First-principles data

DFT-r2SCAN gives Ni5Zn2Ga [I4/mmm] a mean atoms-in-molecules (AIM) charge on Ni of -0.18 e, a mean atoms-in-molecules (AIM) charge on Zn of 0.23 e and a mean atoms-in-molecules (AIM) charge on Ga of 0.42 e.

DFT-r2SCAN predicts that La2Ag3In5 [Cmc21] has a mean atoms-in-molecules (AIM) charge on La of 1.42 e, a mean atoms-in-molecules (AIM) charge on Ag of -0.73 e and a mean atoms-in-molecules (AIM) charge on In of -0.13 e.

DFT-r2SCAN gives Mg2Pd21P6 [Fm-3m] a mean atoms-in-molecules (AIM) charge on Mg of 1.62 e, a mean atoms-in-molecules (AIM) charge on Pd of -0.17 e and a mean atoms-in-molecules (AIM) charge on P of 0.04 e.

DFT-r2SCAN gives magnesium hydride (MgH2) [Pbca] a mean atoms-in-molecules (AIM) charge on Mg of 1.70 e and a mean atoms-in-molecules (AIM) charge on H of -0.85 e.